First-principles data

aluminum nitride, yttrium-beryllium pair (YAl–BeAl), charge 0, spin 1/2, about C1 symmetry, nucleus: Y with 5 N at 2.13 to 2.87 Å, part of the defect, 2.19 Å from the atom with the most spin by hybrid DFT (HSE06) (remark: the isotropic part lacks core polarization) → isotropic HFCC of ⁸⁹Y -40.0 MHz, anisotropic ⁸⁹Y hyperfine parameter b (A∥ = a + 2b) -12.1 MHz
cubic Y2O3 [Ia-3], Ca on Y's site next to Ca on Y's site, charge -1, spin 1/2, on the Y site with 6 O at a mean 2.28 Å and the Y site with 6 O at a mean 2.28 Å, about C1 symmetry, nucleus: Y with 6 O at 2.23 to 2.32 Å, 2.32 Å from the atom with the most spin by hybrid DFT (HSE06) (remark: this charge is never the stable one; the isotropic part lacks core polarization) → isotropic HFCC of ⁸⁹Y 7.25 MHz, anisotropic ⁸⁹Y hyperfine parameter b (A∥ = a + 2b) -0.15 MHz